DFT results

14H-carborundum by r2SCAN (remark: no self-trapped carrier was found) -> hole self-trapping energy 0.00 eV